According to DFT-LDA, hexagonal AgCuGa₂O₄ (P6̄m2) has a lowest optical phonon at the zone centre (negative if imaginary) of 36.30 cm⁻¹.
At the r2SCAN meta-GGA level, YRhPtPd (Pmmm) shows a volume of 16.8 Å³/atom.
At the r2SCAN meta-GGA level, tetragonal LaPt₂Au (P4/mmm) shows a density of states within about 0.2 eV of the Fermi level of 0.328 states/eV per atom and a mean Fermi velocity of 4.220 10⁵ m/s.
At the rev-vdW-DF2 level, trigonal BSe (P3̄m1) (remark: doubtful: two programs disagree under rev-vdW-DF2) shows a calculated band gap of 1.88 eV.
According to DFT (PBEsol), tetragonal TlBiF₄ (P4/mmm) has a calculated smallest direct gap of 3.681 eV.
According to DFT (PBEsol), orthorhombic LaAg₂Zn₂ (Fmmm) has a lattice constant a of 6.037 Å, a lattice constant b of 6.044 Å, a lattice constant c of 11.00 Å, a density of 8.031 g/cm³, a mean distance to the nearest neighbour of 2.690 Å and a mean distance from Zn to its 5 nearest neighbours of 2.589 Å.
According to DFT (PBEsol), BiVO4 (C2/m) has a formation energy of -1.95 eV/atom.
According to MACE-MPA-0 (machine-learned potential), orthorhombic CsRb₃C₄N₄ (Fmm2) has a volume of 27.5 Å³/atom.
According to DFT (PBEsol), tetragonal V₂Sn (I4/mmm) (under biaxial strain of +1% in the (100) plane) (remark: without LO-TO splitting) has a highest zone-center phonon frequency of 283 cm-1.
At the HISS level, tetragonal Nb₃HfCN₃ (P4mm) shows a calculated band gap of 0.00 eV.
At the HSE06 hybrid DFT level, cubic Ta₃VC₄ (Pm3̄m) shows a volume of 10.5 Å³/atom.
At the SevenNet-l3i5 (machine-learned potential) level, rhombohedral CdY₂PbO₆ (R3) (at the lattice parameters of CdBi₂PbO₆) (remark: without LO-TO splitting) shows a highest zone-center phonon frequency of 502 cm-1.
According to PET-MAD-S 1.6 (machine-learned potential), Ag2Zn3 (R-3m) has a volume of 15.3 Å³/atom.
At the HSE06 hybrid DFT level, monoclinic ScSb₂SeS₃Br (Cm) shows a calculated band gap of 1.95 eV.
At the DFT-LDA level, rhombohedral CdScS₂ (R3̄m) shows an elastic constant C13 of 37.09 GPa, an elastic constant C33 of 105.3 GPa, an elastic constant C44 of 24.88 GPa, a Poisson's ratio (Hill average) of 0.289, a longitudinal speed of sound in a polycrystal of 4.704 km/s and a transverse speed of sound in a polycrystal of 2.561 km/s.
According to WC, monoclinic SnPt₃O₈ (C2/m) has a hole mass (harmonic mean over directions) of 1.454 m_e and an energy of mixing from PtO2 and SnO2 in the Pnnm structure of 24.03 meV/atom.
At the DFT (PBEsol) level, cubic TiMnRhGe (F4̄3m) (under biaxial strain of +0.8% in the (001) plane) shows a lowest optical phonon at the zone centre (negative if imaginary) of 209.2 cm⁻¹.
According to RPA@r²SCAN, orthorhombic NbRuIrCo (Pmmm) has a formation energy of -0.31 eV/atom.
According to HISS, monoclinic YNbO₄ (P2/c) (+2.4% strain along the [100] axis, no transverse cell relaxation) (remark: without LO-TO splitting) has a highest zone-center phonon frequency of 830 cm-1. When unstrained YNbO4 (M fergusonite (monoclinic), C2/c) is measured, the highest zone-centre phonon is 815 cm⁻¹ (powder, Raman-active modes only, Raman spectroscopy).
According to DFT (PBEsol), Nb4AuZnC2 (P-6m2) has a phonon-limited resistivity at 300 K of 37.7 μΩ cm.
At the r2SCAN meta-GGA level, orthorhombic IrB₂ (Pmmn) shows a formation energy of -0.12 eV/atom.
According to r2SCAN meta-GGA, trigonal Cs₃Br₂I (P3̄m1) (remark: doubtful) has a hole mass (harmonic mean over directions) of 2.671 m_e.
At the DFT (PBEsol) level, orthorhombic Cd₃MoN₄ (Pmn2₁) shows a lowest optical phonon at the zone centre (negative if imaginary) of 60.96 cm⁻¹.
At the DFT (PBEsol) level, tetragonal Li₂TlAsS₄ (I4̄2m) shows a volume of 21.6 Å³/atom.